According to BLYP, Co3Cu3Sb2 in P-4m2 has a density of states within about 0.2 eV of the Fermi level of 0.922 states/eV per atom, a spin polarisation near the Fermi level of -40.73 % and a largest spin moment on one atom of 0.978 μB.
At the PW91 level, CsCl-type RuSi (at 3 GPa) (remark: doubtful) shows a density of states within about 0.2 eV of the Fermi level of 0.115 states/eV per atom.
At the vdW-DF2 level, tetragonal Zr2NbN3 in I4/mmm, #139 (+0.5% strain applied along the [001] axis) shows a density of states within about 0.2 eV of the Fermi level of 0.411 states/eV per atom.
At the DFT-LDA level, orthorhombic TiTaGe2Si2 in F222, #22 (biaxially strained by +0.8% in the (001) plane) shows a density of states within about 0.2 eV of the Fermi level of 0.285 states/eV per atom, an energy relative to the unstrained cell of 1.879 meV/atom and a mean in-plane stress, positive in tension of 2.503 GPa.
According to WC, trigonal CoCuSn2 in P-3m1, #164 has a density of states within about 0.2 eV of the Fermi level of 0.648 states/eV per atom and a mean Fermi velocity of 5.378 10⁵ m/s.
At the WC level, rhombohedral AuInO2 in R-3m, #166 (at the lattice parameters of AgInO2) shows a density of states within about 0.2 eV of the Fermi level of 0.191 states/eV per atom and a mean Fermi velocity of 2.080 10⁵ m/s.
According to r2SCAN meta-GGA, hexagonal PdFe5 in P-6m2, #187 (at the lattice parameters of PdNi5) has a density of states within about 0.2 eV of the Fermi level of 0.970 states/eV per atom, a spin polarisation near the Fermi level of -72.31 % and a largest spin moment on one atom of 2.857 μB.
According to optB86b-vdW, tetragonal VTaC2 in P4/mmm, #123 has a density of states within about 0.2 eV of the Fermi level of 0.511 states/eV per atom, a mean Fermi velocity of 5.117 10⁵ m/s, a shear modulus (Hill average) of 220.0 GPa, a Young's modulus (Hill average) of 536.0 GPa, an elastic constant C11 of 608.8 GPa and an elastic constant C12 of 226.8 GPa.
According to DFT-LDA, orthorhombic Ag5CuSb2 in Pmm2, #25 has a density of states within about 0.2 eV of the Fermi level of 0.267 states/eV per atom.
According to DFT (PBE), monoclinic Au2Ni3Sn2 in Cm, #8 (-2.4% strain applied along the [010] axis) has a density of states within about 0.2 eV of the Fermi level of 0.649 states/eV per atom, an energy relative to the unstrained cell of 2.250 meV/atom and a uniaxial stress, positive in tension of -1.723 GPa.
At the r2SCAN meta-GGA level, a sheet of ZrSnTe4 (+2% biaxial strain in its plane) (remark: doubtful) shows a density of states within about 0.2 eV of the Fermi level of 0.296 states/eV per atom.
At the WC level, tetragonal TaSiC2 in P-4m2, #115 shows a density of states within about 0.2 eV of the Fermi level of 0.522 states/eV per atom and a mean Fermi velocity of 3.968 10⁵ m/s.